Simulation summary

Calculations on Ta on In's site in ZnInGaO4 in R3m with HSE06 (remark: a further charge may be stable) yield a highest stable charge of 2 e and a lowest stable charge of 0.00 e.
With r2SCAN+rVV10, we obtain for 1H-MoS2 monolayer, free-standing, with two side-by-side S vacancies in the upper S plane and one Rh atom (adsorbed from above) (remark: this method missed its lab check) a height above the sheet's mid-plane of 1.89 Å.
With B2GP-PLYP-D3(BJ)//ωB97X-D3(BJ), we obtain for electron-impact cracking of GeH3(CF3) gas to GeH2(CF3)⁺ + H + 2e⁻ (remark: not checked against measurements) a thermochemical threshold energy at 0 K of 11.93 eV.
With harmonic transition-state theory on RPBE//rev-vdW-DF2, we obtain for the reaction Ti(CH3)I3* + H* → TiI3* + CH4* on Al-terminated γ-TiAl(110) a log10 of the forward rate constant in s⁻¹ (200 °C, per site at unit coverages) of -2.6, a log10 of the forward rate constant in s⁻¹ (300 °C, per site at unit coverages) of 0.2, a log10 of the forward rate constant in s⁻¹ (400 °C, per site at unit coverages) of 2.2 and a log10 of the backward rate constant in s⁻¹ (300 °C, per site at unit coverages) of -6.1.
With r2SCAN+rVV10, we obtain for a Hf atom (in Cl3H2HfO3Si; bonded to 3 O, and to 2 O of the surface) of the adsorbed product of the step Hf-O-H* + SiCl4 → Hf-O-SiCl3* + HCl (earlier: HfCl4 binds at O-H and loses Cl as HCl, then H2O replaces the grafted group's Cl with OH, releasing HCl (three times)) on SiO2(101) (α-cristobalite, single SiOH: 4.9 nm⁻²) (areal coverage of 0.61 per square nanometer) (remark: the product may have lower forms) a shortest bond length Hf-O of 1.97 Å, a longest bond length Hf-O of 2.01 Å, a shortest bond length Hf-O (to the surface) of 1.93 Å, a longest bond length Hf-O (to the surface) of 2.35 Å and a height above the adsorbate-free surface's top heavy atom of 1.1 Å.
Calculations on V_O near the a-Al2O3/a-SiO2 interface (d = 0.5 Å from interface 1 into a-SiO2, first shell 1 Al / 1 Si) with HSE06 (remark: one site in one model; a metastable level; this method missed its lab check) yield a transition level above valence band of amorphous SiO2 (+1/0) of 1.97 eV and a transition level below conduction band of amorphous SiO2 (+1/0) of 5.51 eV.
With RPBE ΔSCF on r2SCAN+rVV10 geometries, we obtain for a surface Al atom (bonded to 6 Ru and 3 Al, and to 2 C of the adsorbate; 0.3 Å below the adsorbate-free surface's top heavy atom) beside reacted thiophene (rearranged) on bare RuAl(110) surface (areal coverage of 1.00 per square nanometer) (remark: its lab check passed, but had no case like this; its calibration, in a metal, may not carry over; other products may be lower) a core-level Al 2p3/2 binding energy (from the Fermi level, calibrated to one measured line) of 72.05 eV.
Calculations on gaseous Si(NH2)(OMe)2 (name: amidodimethoxosilicon) with PBE0-D3(BJ)//ωB97X-D3(BJ) (remark: not checked against measurements) yield a vertical ionization energy of 7.61 eV, an adiabatic ionization energy of 5.90 eV, a vertical electron affinity of 0.28 eV, an adiabatic electron affinity of 1.08 eV and an anion vertical detachment energy of 1.96 eV.